Calculated properties

[LAK] cubic Laves phase Cr2Ti, r2SCAN-optimized geometry: ballistic conductance per area (across the (001) plane) = 0.523 ×10¹⁵ S/m², ballistic conductance per area (across the (110) plane) = 0.537 ×10¹⁵ S/m², ballistic conductance per area (across the (111) plane) = 0.538 ×10¹⁵ S/m²
[PBEsol] Heusler SnNi2Lu, r2SCAN-optimized geometry: ballistic conductance per area (across the (001) plane) = 0.573 ×10¹⁵ S/m², ballistic conductance per area (across the (110) plane) = 0.626 ×10¹⁵ S/m², ballistic conductance per area (across the (111) plane) = 0.650 ×10¹⁵ S/m²